ωB97M-V//ωB97X-D3(BJ) predicts that the gas-phase reaction TaCl<sub>5</sub> + N<sub>2</sub>H<sub>4</sub> → Ta(NH<sub>2</sub>NH)Cl<sub>4</sub> + HCl (remark: this method missed its lab check on transition metals' reaction enthalpies) has an enthalpy change of the reaction at 298 K of -27.7 kJ mol⁻¹, a Gibbs free energy change for the reaction at 100 °C and 1 bar of -19.6 kJ mol⁻¹, a Gibbs free energy change for the reaction at 200 °C and 1 bar of -17.8 kJ mol⁻¹, a Gibbs free energy change for the reaction at 300 °C and 1 bar of -16.3 kJ mol⁻¹ and a Gibbs free energy change for the reaction at 400 °C and 1 bar of -14.9 kJ mol⁻¹.

PBE0-D3(BJ) gives the gas-phase reaction Al(C2H5)Cl2 → AlHCl2 + C2H4 (remark: the same calculation in ωB97M-V missed its lab check) a reaction enthalpy Δ<sub>r</sub>H at T = 298 K of 144.6 kJ mol⁻¹ and a ΔrS at 298 K, 1 bar of 140 J/(mol K).

ωB97M-V//ωB97X-D3(BJ) predicts that IrF<sub>6</sub> + SiH<sub>2</sub>Cl<sub>2</sub> → IrHF<sub>5</sub> + SiHCl<sub>2</sub>F (gas-phase ligand exchange) (remark: not checked against measurements; strong spin-orbit coupling is left out) has an enthalpy change of the reaction at 298 K of -161.2 kJ mol⁻¹, a Gibbs free energy change for the reaction at 100 °C and 1 bar of -174.7 kJ mol⁻¹, a Gibbs free energy change for the reaction at 200 °C and 1 bar of -177.9 kJ mol⁻¹, a Gibbs free energy change for the reaction at 300 °C and 1 bar of -181.1 kJ mol⁻¹ and a Gibbs free energy change for the reaction at 400 °C and 1 bar of -184.2 kJ mol⁻¹.

PBE0-D3(BJ)//ωB97X-D3(BJ) gives the gas-phase reaction MoOF4 + Si(NH2)4 → Mo(OSi(NH2)3)(NH2)F4 (second reactant: a molecular model of an amino group; surface modeled: silicon nitride) (remark: not checked against measurements) an enthalpy change of the reaction at 298 K of -40.7 kJ mol⁻¹.

PBE0-D3(BJ)//ωB97X-D3(BJ) predicts that the NbI<sub>4</sub> + CH<sub>3</sub>I abstraction channel of the gas-phase NbI<sub>5</sub> + CH<sub>3</sub> reaction (remark: the same calculation in ωB97M-V missed its lab check on transition metals' reaction enthalpies) has an enthalpy change of the reaction at 298 K of -104.8 kJ mol⁻¹.

r²SCAN+rVV10//PBE0-D3(BJ) gives the gas-phase reaction Al(iPr-amd)I2 → Al(CH3CH(CH3)NC(CH3)NCHCH3)I2 + CH3 (iPr-amd: N,N'-diisopropylacetamidinate) (remark: not checked against measurements) a reaction enthalpy Δ<sub>r</sub>H at T = 298 K of 289.1 kJ mol⁻¹.

PBE0-D3(BJ) gives the gas-phase reaction AlMeCl2 + HF → AlMeFCl + HCl a reaction enthalpy ΔH<sub>r</sub> at T = 298 K of -18.1 kJ mol⁻¹ and a molar reaction entropy Δ_rS_m at 298 K and 1 bar of 11 J/(mol K).

RPBE//PBE0-D3(BJ) predicts that the gas-phase reaction Ru(acac)2(CO)2 → Ru(acac)2(CO) + CO (acac: acetylacetonate) (remark: the same calculation in ωB97M-V missed its lab check) has a reaction enthalpy Δ<sub>r</sub>H at T = 298 K of 154.3 kJ mol⁻¹.